First-principles data

Mg₂Al₂O₅ in P6₃/mmc
functional: r²SCAN
hole mass (harmonic mean over directions): 2.401 m_e
median energy of the optical transitions: 12.31 eV

MgCdTe₂ in Amm2, +1% strain applied along the [010] axis
functional: revM11
onset of strong absorption (10 per μm): 6.521 eV
reflectance at 589 nm: 10.85 %
refractive index at 589 nm: 1.983
extinction coefficient at 589 nm: 0.000
refractive index at 193 nm: 2.654
extinction coefficient at 193 nm: 0.073

Cu₄I₃Cl in P-43m, biaxially strained by -1% in the (001) plane
functional: r²SCAN
electron effective mass: 0.21 m_e

Cd₄S₃Te in C2/c
functional: vdW-DF-cx
density of states within about 0.4 eV of the Fermi level: 0.244 states/eV per atom

Ta₂CoMo₆ in C2/m
functional: HSE12s
theoretical band gap: 0.00 eV

Cd2WVN4 in P-6m2
functional: r²SCAN
magnetic moment: 0.11 μB/atom

MgY₂Te₄ in R-3m, fixed MgBi₂Te₄ cell
functional: rev-vdW-DF2
shear modulus (Hill average): 17.44 GPa
Young's modulus (Hill average): 43.40 GPa
elastic constant C11: 62.60 GPa
elastic constant C12: 16.22 GPa
elastic constant C13: 14.20 GPa

RuO2 in P42/mnm, +2.25% shear strain between [100] and [001]
functional: OFR2
density of states within about 0.2 eV of the Fermi level: 0.555 states/eV per atom
energy relative to the unstrained cell: 1.852 meV/atom
shear stress: 2.559 GPa